Computed values

r2SCAN ΔSCF predicts that a Ta atom (bonded to 4 N at 2.12 to 2.25 Å and 1 O at 2.28 Å; in the electrode's outer plane) in a stack of monoclinic HfO2(001) between TaN(001) electrodes (remark: atoms' shifts narrowly missed their lab check; one small model of the interface; the stack has a lower, rebuilt form) has a difference of the Ta 4f binding energy from that of gaseous TaF5 (the solid's counted from the Fermi level, and the gas's from the vacuum level) of -12.12 eV and a core-level Ta 4f binding-energy shift (relative to the mean line inside the electrode) of -0.17 eV. r2SCAN ΔSCF predicts that a Ta atom (bonded to 5 N at 2.04 to 2.31 Å; 2.0 Å from the defect's centre; in the electrode's outer plane) at an O vacancy (2.0 Å into the amorphous Al2O3 from the electrode's outer plane) in a stack of TaN(001)/a-Al2O3/TaN(001) stack with 4.8 extra O atoms per nm² (remark: atoms' shifts narrowly missed their lab check; one small model of the interface; the stack has a lower, rebuilt form; a lower structure may be missing) has a difference of the Ta 4f binding energy from that of gaseous TaF5 (the solid's counted from the Fermi level, and the gas's from the vacuum level) of -11.75 eV and a core-level Ta 4f binding-energy shift (relative to the mean line inside the electrode without the defect) of -0.01 eV. r2SCAN ΔSCF predicts that a Ta atom (bonded to 5 N at 2.08 to 2.24 Å; in the electrode's outer plane) in a stack of amorphous SiO2 between TaN(001) electrodes with 4.0 more O per nm² (remark: atoms' shifts narrowly missed their lab check; one small model of the interface) has a difference of the Ta 4f binding energy from that of gaseous TaF5 (the solid's counted from the Fermi level, and the gas's from the vacuum level) of -11.69 eV and a core-level Ta 4f binding-energy shift (relative to the mean line inside the electrode) of 0.13 eV.